DFT results

When a shorted capacitor of polar (Pca21) HfO2 (111) between Ru(0001) electrodes (6 cation planes thick, hcp Ru strained to fit the film, abrupt single-domain model, polarization counted from cubic fluorite, polarized from bottom to top, with one O vacancy in the outermost layer at the top interface, one per 45 Å², neutral cell) is calculated with r2SCAN+rVV10 (remark: not checked against measurements), the relaxed vacancy–Ru nearest-neighbor distance is 2.25 Å, the relaxed vacancy–O nearest-neighbor distance is 2.18 Å and the relaxed vacancy–Hf nearest-neighbor distance is 2.06 Å.